Compound & Symmetry & Method & Result \\
\hline
Au5 Ba1 In2 & Immm, #71 & DFT (r2SCAN) & shortest Au–In distance 2.71 angstrom; shortest Ba–Au distance 3.46 angstrom \\
Rh4 Sc1 Sn6 & I-42m, #121 & DFT (r2SCAN) & ΔE$_f$ -0.53 eV atom⁻¹ \\